Task: estimate the r2SCAN+rVV10 result for C₁₈H₄F₄N₄S₄ in P1̄, no. 2 (under 3 GPa pressure).
Answer: calculated energy gap 0.97 eV

In the lab, Si2Te3 (P-31c) shows a band gap of 2.2 eV.
Q: What does rev-vdW-DF2 give for silicon telluride (Si₂Te₃) in P3̄1m, no. 162?
A: The calculated energy gap is 0.00 eV.